DFT results

Formula, Symmetry, Case, Functional, Magnetic moment [μB per atom]
Cs₂LiMnC₆N₆, "Fm-3m, cubic", -, DFT-LDA, 0.12
CoPtAgAl, "P4mm, tetragonal", -, vdW-DF-C09, 0.29
RbMnTe2, I-4m2, +3% biaxial strain in the (100) plane, DFT (PBEsol), 1.00
PtNi2, Immm, -, DFT (PBEsol), 0.58